Calculated properties

We ran rev-vdW-DF2 on the Cl-on-S substitutional defect in suspended monolayer 2H-MoS₂ subjected to 4% equibiaxial tension (remark: depends on the cell's size; a carrier spreads over the cell; a lower bound, as the guest's own compounds aren't counted; not checked against measurements) and found that its E_f (q = 0, Mo-rich, μ_Cl from Cl₂ gas) is -0.50 eV and its E_f (q = 0, S-rich, μ_Cl from Cl₂ gas) is 0.77 eV.
When Ta in place of one Si atom 3.1 Å below the Si-terminated C54-TiSi2(111) surface (axes a < b < c) is calculated with BEEF-vdW on rescaled rev-vdW-DF2 geometries (remark: the same calculation in rev-vdW-DF2 missed its lab check on pure metals; the clean surface is partly reconstructed), the substitution energy of Ta for Si relative to bulk Ta and bulk Si is 0.99 eV and the energy of segregation from the corresponding site 4.4 Å deep to this site (negative if favorable) is -0.56 eV.
We ran rev-vdW-DF2 on an ordered monolayer of the carboxylic acid C19H38O2 (R-COOH → RCOO* + ½ H2, R = octadecyl) on clean Mo(110) single-crystal surface (3.58 molecules per nm², 1 per cell) (remark: a carboxylate has bent over, and binds through its carbon too) and found that its n(gauche) for the tail bonds is 0 per cell, its average number of bonds anchoring the adsorbate to the surface is 6 per molecule, its mean molecule–substrate oxygen–molybdenum bond distance is 2.19 Å and its mean molecule–substrate carbon–molybdenum bond distance is 2.44 Å.
When the gas-phase reaction SiH3Br → SiH3 + Br is calculated with a collision-limit estimate on CCSD(T)//PBE0-D3(BJ) (remark: not checked against measurements), the upper-limit estimate of log10(k∞ / s⁻¹) at T = 200 °C is -25.4, the upper-limit estimate of log10(k∞ / s⁻¹) at T = 300 °C is -18.1 and the upper-limit estimate of log10(k∞ / s⁻¹) at T = 400 °C is -12.9.
When a free-standing (100) film of 10 cation layers cut from rutile (P42/mnm) GeO2 (bare) is calculated with r²SCAN+rVV10 (remark: not checked against measurements), the tensile (+) or compressive (−) surface stress along the cell's 2.88 Å axis is 5.92 N/m, the surface stress ⊥ 2.88 Å cell edge (+ tensile, − compressive) is -0.87 N/m and the magnitude of the surface stress fxy (x along the 2.88 Å cell edge) is 0.00 N/m.
When the etch step (*NH)2(*O)Si(OH) + HCl(g) → (*NH)(*O)SiCl(OH) + *NH2 (HCl breaking the Si-N back bond) on non-crystalline Si₂N₂O with functional groups at areal densities of 1.7 nm⁻² (NH₂), 3.4 nm⁻² (OH) and 3.4 nm⁻² (NH) (at the Si that starts bonded to O at 1.62, O at 1.66, N at 1.70 and N at 1.73 Å, whose 1.73 Å bond breaks, 1.18 nm² cell) is calculated with transition-state theory on RPBE//r²SCAN+rVV10 (remark: r2SCAN+rVV10 missed its lab check on barriers; a higher saddle may lie on the way; its edge-sharing tetrahedra may be unusually reactive; one patch of a glass that a learned potential made; one site of one small amorphous model; the saddle covers only a later part of the step; the surface is metastable, as it has a lower form), the base-10 logarithm of the reaction rate in s⁻¹ per unoccupied site, starting from the gaseous reactant at 1 Torr and 250 °C is -4.4 and the base-10 logarithm of the reaction rate in s⁻¹ per unoccupied site, starting from the gaseous reactant at 1 Torr and 600 °C is -1.7.
We ran r²SCAN-D4//ωB97X-D3(BJ) on gaseous Si(NHSiMe3)⁻ (triplet, anion of: (trimethylsilylamido)silicon) (remark: the singlet is spin-contaminated, so the true gap may differ much; a ground state's spin is unsure) and found that its ΔE_elec(singlet − triplet) is 0.11 eV.
When the process e⁻ + HfF₄(OH₂) → HfF₄⁻ + H₂O (DEA, gas phase) is calculated with PBE0-D3(BJ)//ωB97X-D3(BJ) (remark: not checked against measurements), the thermodynamic energy threshold E_thr at 0 K is 0.28 eV.
We ran RPBE + transition-state theory with r²SCAN vibrations on Pt₂Al₃ [#164] (stoichiometric crystal) (remark: the same calculation in r2SCAN missed its lab check on diffusion in compounds; a lower path may exist) and found that its activation energy for net-transport (non-tracer) diffusion of Pt in the basal plane at 300 °C is 3.34 eV, its log10 of the mass-transport (not tracer) diffusion coefficient of Pt in cm²/s at 100 °C in the basal plane is -45.6, its log10 of the mass-transport (not tracer) diffusion coefficient of Pt in cm²/s at 300 °C in the basal plane is -29.9 and its log10 of the mass-transport (not tracer) diffusion coefficient of Pt in cm²/s at 400 °C in the basal plane is -25.5.
When the deprotonation of [TiO(C₂H₄O₂)(H₂O)₄]²⁺ in water to give [TiO(C₂H₃O₂)(H₂O)₄]⁺ and H⁺ (ligand, in any protonation state: acetate) is calculated with ωB97M-V/SMD//B3LYP-D4 with 12 explicit outer waters plus a DLPNO-CCSD(T) correction found without them (remark: the same calculation in ωB97M-V/SMD missed its lab check; the method's mean absolute error on like measurements is 1.9 log units), the ionisation constant pKa at 25 °C is -2.2.
When the etch step (*Si)2SiCl2 + Cl(g) → (*Si)SiCl3 + *Si• (Cl• breaking the Si-Si back bond; once the site has reacted with 1 HCl) on Si(100)-(2×1), with one H on each dimer atom (1.18 nm² cell) is calculated with HSE06-D3(BJ)//r²SCAN+rVV10 (remark: not checked against measurements; the path was followed in a higher electronic state; without the halogen atom's spin-orbit coupling), the reaction energy ΔEr from the isolated reactants to the product is -1.87 eV.
When the fcc Rh(111) / CsCl-type RuSi(110) junction (listed from the bottom up, matched at 15:8 surface cells, strained by up to 1.1%, close-packed rows parallel) is calculated with r²SCAN + Landauer transport (remark: this method missed its lab check on sharp joins of pure metals; an idealized interface; it has moments that may be an artifact), the AR is 3.46 fΩ m², the mean electron reflectance for upward incidence from the lower Rh is 90.8 %, the ⟨R⟩ from the top RuSi side is 49.2 % and the area-normalized Landauer conductance is 0.2022 ×10¹⁵ S/m².